Task: estimate the DD-PBE0 on HSE06 geometries result for an O monovacancy next to Hf-site Mg in ferroelectric orthorhombic HfO2 (charge +1, spin 1/2, on the O site with 3 Hf at a mean 2.10 Å, about C1 symmetry, nucleus: O with 4 Hf at 2.14 to 2.21 Å, 2.69 Å from the atom with the most spin) (remark: this charge is never the stable one; the electron may be partly the host's own).
Answer: isotropic ¹⁷O hyperfine coupling a -3.90 MHz, axial ¹⁷O hyperfine coupling b (A∥ = a + 2b) -4.71 MHz, quadrupole coupling eQVzz/h of ¹⁷O -1.77 MHz and net spin on the atom (in its Voronoi cell) 0.024 electrons

Task: estimate the DD-PBE0 on HSE06 geometries result for Al-site vanadium in α-Al2O3 (No. 167) (charge -1, spin 3/2, about C3 symmetry, nucleus: O with 3 Al at 1.81 to 1.96 Å and 1 V at 2.08 Å, 2.08 Å from the atom with the most spin, mean of 3 alike).
Answer: isotropic ¹⁷O hyperfine coupling a 0.92 MHz, axial ¹⁷O hyperfine coupling b (A∥ = a + 2b) 0.57 MHz, quadrupole coupling eQVzz/h of ¹⁷O 2.56 MHz and net spin on the atom (in its Voronoi cell) 0.035 electrons

Task: estimate the PBEsol on HSE06 geometries result for Ca on Ga's site next to Hf on Ga's site in β-Ga2O3 (C2/m) (charge +1, spin 1/2, on the Ga site with 6 O at a mean 2.00 Å and the Ga site with 6 O at a mean 2.00 Å, about C1 symmetry, nucleus: O with 3 Ga at 1.84 to 1.97 Å, 2.77 Å from the atom with the most spin).
Answer: isotropic ¹⁷O hyperfine coupling a -11.9 MHz, axial ¹⁷O hyperfine coupling b (A∥ = a + 2b) -18.8 MHz, quadrupole coupling eQVzz/h of ¹⁷O 3.13 MHz and net spin on the atom (in its Voronoi cell) 0.120 electrons

Q: What does PBEsol on HSE06 geometries give for Hf-site Si next to Hf-site Si in ordered Hf0.5Zr0.5O2 (No. 7) (polar orthorhombic phase, Hf and Zr in alternate (001) planes, charge +1, spin 1/2, about C1 symmetry, nucleus: O with 1 Si at 1.81 Å and 2 Zr at 2.33 to 2.66 Å, with the most spin) (remark: a lower, rearranged state exists)?
A: The isotropic ¹⁷O hyperfine coupling a is -28.4 MHz, the axial ¹⁷O hyperfine coupling b (A∥ = a + 2b) is -90.2 MHz, the quadrupole coupling eQVzz/h of ¹⁷O is -7.25 MHz and the net spin on the atom (in its Voronoi cell) is 0.577 electrons.

Q: What does r2SCAN on HSE06 geometries give for O-site C next to Zr-site Al in baddeleyite (ZrO2) (charge +2, spin 1/2, on the O site with 3 Zr at a mean 2.09 Å, about C1 symmetry, nucleus: O with 1 Al at 1.88 Å and 3 Zr at 2.19 to 2.30 Å, 2.72 Å from the atom with the most spin) (remark: in a test radical the isotropic part was over 25% off the all-electron value)?
A: The isotropic ¹⁷O hyperfine coupling a is -8.81 MHz and the axial ¹⁷O hyperfine coupling b (A∥ = a + 2b) is -2.44 MHz.

Q: What does HSE06 give for Ti-site Co in rutile (TiO2) (charge 0, spin 1/2, about C1 symmetry, nucleus: O with 3 Ti at 1.94 to 1.96 Å, 4.05 Å from the atom with the most spin) (remark: a lower, rearranged state exists)?
A: The isotropic ¹⁷O hyperfine coupling a is -0.44 MHz, the axial ¹⁷O hyperfine coupling b (A∥ = a + 2b) is -0.60 MHz, the quadrupole coupling eQVzz/h of ¹⁷O is 1.75 MHz, the field-gradient asymmetry η is 0.76, the net spin on the atom (in its Voronoi cell) is 0.003 electrons and the net p spin on the atom (in its PAW sphere) is 0.002 electrons.

Q: What does PBEsol on HSE06 geometries give for Ca on Sn's site in rutile SnO2 (P42/mnm) (charge -1, spin 1/2, about Cs symmetry, nucleus: O with 2 Sn at 2.12 to 2.14 Å and 1 Ca at 2.37 Å, with the most spin)?
A: The isotropic ¹⁷O hyperfine coupling a is -17.1 MHz, the axial ¹⁷O hyperfine coupling b (A∥ = a + 2b) is -69.1 MHz, the quadrupole coupling eQVzz/h of ¹⁷O is -4.87 MHz and the net spin on the atom (in its Voronoi cell) is 0.485 electrons.

Task: estimate the HSE06 result for Hf-site Y next to O-site N in HfSiO4 (No. 141) (charge 0, spin 1, about Cs symmetry, nucleus: O with 1 Si at 1.62 Å, 1 Hf at 2.18 Å and 1 Y at 2.25 Å, 2.67 Å from the atom with the most spin).
Answer: isotropic ¹⁷O hyperfine coupling a -4.65 MHz, axial ¹⁷O hyperfine coupling b (A∥ = a + 2b) -1.56 MHz, quadrupole coupling eQVzz/h of ¹⁷O -3.04 MHz, field-gradient asymmetry η 0.72, net spin on the atom (in its Voronoi cell) 0.018 electrons and net s spin on the atom (in its PAW sphere) 0.001 electrons

Task: estimate the HSE06 result for Mg-site Sc next to Mg-site Li in periclase (MgO) (charge +1, spin 1/2, about Cs symmetry, nucleus: O with 6 Mg at 2.08 to 2.14 Å, 2.93 Å from the atom with the most spin, mean of 2 alike) (remark: HSE06, which gave the structure, may spread the hole too far).
Answer: isotropic ¹⁷O hyperfine coupling a -2.46 MHz, axial ¹⁷O hyperfine coupling b (A∥ = a + 2b) -7.42 MHz, quadrupole coupling eQVzz/h of ¹⁷O -0.99 MHz, field-gradient asymmetry η 0.33, net spin on the atom (in its Voronoi cell) 0.042 electrons and net s spin on the atom (in its PAW sphere) 0.001 electrons

Task: estimate the HSE06 result for Ge-site As in rutile GeO2 (No. 136) (charge 0, spin 1/2, about D2h symmetry, nucleus: O with 2 Ge at 1.87 Å and 1 As at 1.95 Å, 1.95 Å from the atom with the most spin, mean of 2 alike) (remark: this charge is never the stable one).
Answer: isotropic ¹⁷O hyperfine coupling a -115 MHz, axial ¹⁷O hyperfine coupling b (A∥ = a + 2b) -11.1 MHz, quadrupole coupling eQVzz/h of ¹⁷O 8.19 MHz, field-gradient asymmetry η 0.17, net spin on the atom (in its Voronoi cell) 0.072 electrons and net s spin on the atom (in its PAW sphere) 0.013 electrons

Q: What does HSE06 give for B on Si's site next to Hf on Si's site in alpha-quartz SiO2 (P3221) (charge 0, spin 1/2, about C1 symmetry, nucleus: O with 1 B at 1.49 Å and 1 Si at 1.65 Å, 2.09 Å from the atom with the most spin)?
A: The isotropic ¹⁷O hyperfine coupling a is -36.7 MHz, the axial ¹⁷O hyperfine coupling b (A∥ = a + 2b) is -68.9 MHz, the quadrupole coupling eQVzz/h of ¹⁷O is 8.13 MHz, the field-gradient asymmetry η is 0.45, the net spin on the atom (in its Voronoi cell) is 0.409 electrons and the net s spin on the atom (in its PAW sphere) is 0.008 electrons.